Simulation summary

* scandium oxysulfide [P6$_{3}$/mmc, hexagonal], [1-100] axis strained uniaxially by +1%: rSCAN hole mass (harmonic mean over directions) 0.848 m_e
* RbK₂Mn₂F₇ [I4/mmm]: r2SCAN (remark: not the ground state; without LO-TO splitting) highest zone-center phonon frequency 405 cm⁻¹
* Si2N2O [Cmc21], -2.4% biaxial strain in the (010) plane: PBE energy relative to the unstrained cell 14.60 meV/atom, mean in-plane stress, positive in tension -7.581 GPa
* LiSbSe$_{2}$ [R-3m, rhombohedral]: WC lowest optical phonon at the zone centre (negative if imaginary) 78.07 cm⁻¹
* Ni4GeSi3 [R3], +3% biaxial strain in the (0001) plane: PBEsol strain normal to the (0001) plane -3.309 %
* Ca3AsTaO7 [I4mm]: LDA density of states within about 0.4 eV of the Fermi level 0.053 states/eV per atom
* β-Ge3N4 [P63/m]: PBE lattice constant a 8.122 Å, lattice constant c 3.111 Å, density 5.118 g/cm³, mean distance to the nearest neighbour 1.852 Å [experiment: a = 8.028, c = 3.077 Å (β); Ge3N4 (phase not stated): density = 5.2 g/cm³]
* BaFe$_{2}$HfO$_{6}$ [P4/mmm, tetragonal]: BLYP net magnetic moment 0.51 μB per atom
* NbMo [Cmmm, orthorhombic]: MACE-MPA-0 (machine-learned potential) shear modulus (Hill average) 75.91 GPa, Young's modulus (Hill average) 206.8 GPa, energy relative to the R-3m structure -315.5 meV/atom, Poisson's ratio (Hill average) 0.362, longitudinal speed of sound in a polycrystal 6.135 km/s, transverse speed of sound in a polycrystal 2.851 km/s
* RbMoRuAs$_{2}$ [I-4m2, tetragonal], [110] axis strained uniaxially by +1.6%: PBEsol density of states within about 0.2 eV of the Fermi level 0.618 states/eV per atom
* Ge3Si3N8 [R3]: PET-MAD-S 1.6 (machine-learned potential) bulk modulus 244 GPa
* GST [Cm, monoclinic], biaxial ε$_{∥}$ = -1%, (001) plane: PBE volume 31.7 Å³ per atom